PbSnZr2O6 [P4/mmm]; SevenNet-0 (machine-learned potential); bulk modulus 161 GPa
YScInN3 [I4mm]; MACE-MPA-0 (machine-learned potential); bulk modulus 146 GPa
PbSi7 [Pm]; GFN1-xTB (tight binding); bulk modulus 65 GPa
CdHgZnS3 [P3m1]; r²SCAN; bulk modulus 64 GPa